Computed values

The migration of a substitutional Hf impurity atom into a neighboring V_Mo in Mo (space group Im-3m) (2.73 Å hop along (0.5, 0.5, 0.5) in fractional coordinates) was studied in LAK + a wind-force scattering model (remark: the same calculation in r2SCAN missed its lab check; its sign is often wrong in transition metals), where its wind effective charge–resistivity product K for current along the hop direction (negative if the atom is pushed with the electrons) equals 68 μΩ-cm.
The exchange of a host Ru atom with a neighboring Ru vacancy in Ru (space group P63/mmc) (2.64 Å hop along (0.33, 0.67, 0.5) in fractional coordinates) was studied in RPBE + a wind-force scattering model (remark: the same calculation in r2SCAN missed its lab check; its sign is often wrong in transition metals), where its wind effective charge–resistivity product K for current along the hop direction (negative if the atom is pushed with the electrons) equals 158 μΩ-cm.